ordered Sn$_{0.25}$Ge$_{0.75}$Se, freestanding sheet, ε$_{biax}$ = +1.6% in plane by PBE+SOC -> theoretical bandgap 1.2 eV
monoclinic ordered Ge$_{0.25}$Si$_{0.75}$O$_{2}$ in C2, No. 5, at 9 GPa by rigid-ion Morse (force field) -> V/N 11 Å^3/atom
BSnN2Cl in I-4m2 by PET-MAD-S 1.6 (machine-learned potential) -> V/N 13 Å^3/atom
monoclinic Ge1 Hf1 O8 Pb1 Si1 in P2, No. 3 by PBEsol -> average distance from the Hf site to its 6 nearest neighbors 2.061 angstrom